Task: estimate the DFT (LDA) result for Re on the W site in NbWS$_2$Te$_2$ (space group P$\bar{6}$m2) (substituted fraction x = 1/4) (remark: doubtful: the cells may differ in a second way, such as a distortion that only some of them made, so their differences needn't come from the stated change).
Answer: density of states within about 0.4 eV of the Fermi level 0.584 states/eV per atom